Computed values

Calculations on a vertical MoSeS/MoSe2 heterostructure of monolayers with HSE06 with r²SCAN's spin-orbit shift yield a calculated E_g(MoSe2) of 1.79 eV and a calculated E_g(MoSeS) of 1.94 eV.
With r²SCAN+rVV10, we obtain for NiSi(111) with an AuZn(110) overlayer, fit 3 a work of separation W_sep of 2.75 J m-2, a minimum atom–atom distance between film and substrate of 2.32 Å and a contact potential difference Φ(AuZn) − Φ(NiSi) of 0.346 eV.